Computed values

Crystal & Space group & System & Method & Remark & Result \\
\hline
rock salt GaN with Li on 12.5% of the cation sites and Si on 25% of the cation sites & - & stress-free, one quasi-random Ga30Si12Li6N48 cell & PBEsol & the same calculation in r2SCAN+rVV10 missed its lab check & energy relative to the wurtzite-type (B4) structure 605.7 meV per formula unit \\
clean anatase TiO₂ (101) slab & - & reaction Ti(CF3COO)3* + CF3COOH(g) → Ti(CF3COO)4* + H* (on O) at a top Ti atom (originally bonded to 5 O), cell area 1.55 nm² & r²SCAN+rVV10 & not checked against measurements; a state may be metastable; the last uptake includes an O atom's return to its site & reaction energy ΔE for taking up the ligand -1.49 eV \\
Rh(111) surface carrying 16.1 adsorbed oxygen atoms per nm², with no termination before adsorption & - & removal of one surface atom as RhO2(g), cell area 0.75 nm² & rev-vdW-DF2//r²SCAN+rVV10 & not checked against measurements; an upper bound; its electronic state is in doubt; r2SCAN+rVV10's magnetism here may be an artefact & energy cost of removal at the easiest site found, with any ligands abstracted from the surface 3.69 eV \\
galena (lead sulfide) & Fm-3m, No. 225 & tin incorporated on the sulfur sublattice & r²SCAN+rVV10 with HSE06 band edges & a lower state may be missing; a charge may not be stable; unreliable, as a larger cell changes the relaxation energy greatly; this method missed its lab check on levels & relaxation energy for electron capture in charge state -1 0.14 eV \\
Si substitutional at the S site of freestanding single-layer 1T-ZrS₂ & - & - & r²SCAN+rVV10 & depends on the cell's size; a carrier spreads over the cell; a lower bound, as the guest's own compounds aren't counted; not checked against measurements & E_f (q = 0, Zr-rich, μ_Si = μ(diamond-structure Si)) 2.16 eV; E_f (q = 0, S-rich, μ_Si = μ(diamond-structure Si)) 4.76 eV \\
F- and NH-terminated amorphous Si₃N₄ (4.3 and 4.3 per nm², respectively) & - & surface N atom (bonded to H and 2 Si, and to B of the adsorbate; 0.8 Å below the adsorbate-free surface's top heavy atom) beside intact adsorbed BCl3, areal coverage of 0.86 per square nanometer & HSE06 ΔSCF on r²SCAN+rVV10 geometries & its lab check passed, but had no case like this; one small patch, and a learned potential made the glass; the surface is metastable, as it has a lower form & BE(N 1s) relative to E_vac of the surface prior to adsorption (single-line experimental calibration) 404.31 eV; N 1s chemical shift referenced to the substrate's own N 1s line 1.40 eV \\
reaction Ti(N(CH3)2)3(Cp)* → Ti(cyclo[CCHCHCHCH])(N(CH3)2)3* + H* on N/Ti-terminated TiN(100) & - & - & harmonic transition-state theory on RPBE//rev-vdW-DF2 & the reactant is unbound in this method, so this means little & log10 of the forward rate constant in s⁻¹ at 200 °C 5.4; log10 of the forward rate constant in s⁻¹ at 300 °C 6.9; log10 of the forward rate constant in s⁻¹ at 400 °C 8.0 \\
alpha-beryllium oxide & - & scandium incorporated on the beryllium sublattice & HSE06 & this method missed its lab check on levels & PL band width W(300 K) for hole capture by the 0 state 0.82 eV \\
pristine tantalum (110) substrate & - & surface Ta atom (bonded to 10 Ta, and to 2 C of the adsorbate; 0.1 Å above the adsorbate-free surface's top heavy atom) beside reacted hexafluorobutadiene (split into 4 × F (on Ta) and C4F2 (on Ta)), areal coverage of 0.81 per square nanometer & PBEsol ΔSCF on r²SCAN+rVV10 geometries & its lab check passed, but had no case like this; other products may be lower & Ta 4f7/2 core-level binding energy (CLBE, Fermi-level reference, aligned to one measured peak) 22.12 eV; Ta 4f7/2 chemical shift referenced to the substrate's own Ta 4f7/2 line 0.55 eV \\
slab model of the orthorhombic Pca21 Hf₀.₅Zr₀.₅O₂ (111) surface (free-standing, 10 cation layers) & - & Ps along c, interleaved Hf and Zr atomic layers, nothing adsorbed & r²SCAN+rVV10 & not checked against measurements & cation layer 1 effective coordination number (layers numbered from the +P face) 5.6; cation layer 2 effective coordination number (layers numbered from the +P face) 6.6; cation layer 3 effective coordination number (layers numbered from the +P face) 6.6; cation layer 4 effective coordination number (layers numbered from the +P face) 6.6; cation layer 5 effective coordination number (layers numbered from the +P face) 6.6; cation layer 6 effective coordination number (layers numbered from the +P face) 6.6 \\
CoSi₂(111) (Si/Co/Si trilayer termination) + 16.4 S/nm² (adsorbed on the bare surface) & - & cell area 1.10 nm² & rev-vdW-DF2//r²SCAN+rVV10 & a rebuilt layer, which a real surface needn't reach & vacuum level relative to the Fermi level 5.38 eV; modification-induced work function change, ΔΦ 0.08 eV \\
Bi at the Σ13 (431)[-111] symmetric tilt grain boundary in fcc Cu & - & one solute atom per 0.98 nm² & PBEsol & only its sign in r2SCAN was checked against measurements & change in Griffith work of interfacial separation per solute atom (Rice-Wang, negative if embrittling), solute kept at the site where cleavage finds it -0.99 eV \\